Calculated properties

r²SCAN+rVV10 predicts that monoclinic TaS3 [P21/m] has a theoretical density of 6.14 g cm⁻³, a decomposition energy (negative if stable) of -58 meV/atom, a crystal binding energy relative to isolated atoms of 5.36 eV atom⁻¹ and a density of states at the Fermi level of 0.10 per eV per atom. Experimentally, it has a density of 6.2 g/cm³ (monoclinic, X-ray diffraction).

r2SCAN meta-GGA predicts that MnCuKSe₃ [P2₁/m, #11] has a theoretical density of 4.69 g cm⁻³, a decomposition energy (negative if stable) of 16 meV/atom, a crystal binding energy relative to isolated atoms of 3.39 eV atom⁻¹ and a density of states at the Fermi level of 0.39 per eV per atom.

r2SCAN meta-GGA predicts that a (112̄1)-oriented surface of β-diplatinum silicide has a surface energy per unit area of 1.4 J/m^2.

HSE06 hybrid DFT predicts that Bi₁₀Se₃ [R3̄m, #166] has a calculated band gap of 0.0 eV.

r2SCAN meta-GGA gives Pb₃CoLa₅ [P6₃/mcm, #193] a magnetization M of 0.0 μB per atom.

full matrix elements in PBEsol, on HSE06's bands gives Cd₂HgS₃ [Cc, #9] a full-matrix-element electron mobility of 640 cm²/Vs.

r2SCAN meta-GGA predicts that GaBiTeO₆ [P312, #149] has a lattice contribution to the thermal conductivity at 300 K, maximized over direction (Boltzmann equation, r2SCAN functional) of 6.02 W/m-K and a κ_L(isotopically pure)/κ_L(natural) − 1 (r2SCAN, 300 K) of 0.44 %.

AMSET without the carriers' screening of phonons (r²SCAN's bands fitted to HSE06's, with spin-orbit coupling) predicts that chalcopyrite copper aluminum ditelluride has an AMSET-predicted Seebeck coefficient α at 600 K for 10¹⁹ cm⁻³ electron doping of -396 uV/K and a polar optical phonon scattering rate of electrons in the pure crystal at 600 K of 37.2 per ps.

r²SCAN+rVV10 predicts that Cd₄Te₃Se [Pmm2, #25] has a calculated band gap of 1.0 eV.

r2SCAN meta-GGA predicts that a (001)-oriented surface of GaPd₂Pr [Pnma, #62] has an electron work function of 3.4 eV.

r2SCAN meta-GGA gives Y4ZnS3 [I4/mmm] an average volume per atom of 22 Å3/atom.

r²SCAN0, of the electrons alone, at long wavelengths gives InY₃O₆ [R3̄, #148] a birefringence magnitude of 0.018 and a refractive index n of 1.861.

r²SCAN, for the best-conducting or the mean polarisation gives Cr3Si-type SnMo₃ (remark: above a zero of ε1 at 1.19 eV that is too damped to count) a lowest plasmon energy for the most conductive or the average polarisation of 21.16 eV.

r2SCAN meta-GGA gives BaPdGe2 [Cmcm] a bulk modulus of 67 GPa.

r2SCAN meta-GGA gives InMg₂CuSe₄ [I4̄, #82] an enthalpy of formation of -1.0 eV atom⁻¹.

strained cells' levels (r²SCAN, without spin-orbit coupling) predicts that ZrHf₂N₄ [C2/m, #12] (temperature: 600, bands: hse06, carriers: electrons, doping: 19) has an electron DP constant of 5.6 eV.